First-principles data

| Formula | Theory | Remark | Result |
|---|---|---|---|
| Al2O3 with a Pb3Zr overlayer | r2SCAN | a learned potential made the glass; this method failed a lab check: effective work function on HfO₂ | EWF 3.91 eV |
| SiO2 with a Ga3Sr overlayer | r2SCAN | a learned potential made the glass | EWF 3.11 eV; Φm,vac (separated metal slab) 2.58 eV; unrelaxed interfacial separation energy per unit area 1.81 J/m² |
| HfO2 with a Mo3La overlayer | r2SCAN | a learned potential made the glass; this method failed a lab check: effective work function on HfO₂ | EWF 3.35 eV |
| HfO2 with a V3Ti overlayer | r2SCAN | a learned potential made the glass; this method failed a lab check: effective work function on HfO₂ | EWF 3.59 eV |
| V3Ba on amorphous HfO2 | r2SCAN | a learned potential made the glass; this method failed a lab check: effective work function on HfO₂ | EWF 3.37 eV |
| SiO2 with a VZn overlayer | r2SCAN | a learned potential made the glass | EWF 3.93 eV; Φm,vac (separated metal slab) 4.13 eV; unrelaxed interfacial separation energy per unit area 0.350 J/m² |
| Al2O3 with a Ta3Os overlayer | r2SCAN | a learned potential made the glass; this method failed a lab check: effective work function on HfO₂ | EWF 3.93 eV |
| AgCa on amorphous HfO2 | r2SCAN | a learned potential made the glass; this method failed a lab check: effective work function on HfO₂ | EWF 3.30 eV |